Q: What does r2SCAN give for the 24 Ga atoms in amorphous ternary oxide containing indium and gallium in a mole ratio of 2 to 1 (quenched sample no. 4, free of defects) (remark: not checked against measurements; a learned potential made the glass)?
A: The average initial-state Ga 1s binding energy shift of the 7 atoms coordinated by 4 O, relative to the average over all Ga atoms is -0.03 eV and the average initial-state Ga 1s binding energy shift of the 16 atoms coordinated by 5 O, relative to the average over all Ga atoms is 0.02 eV.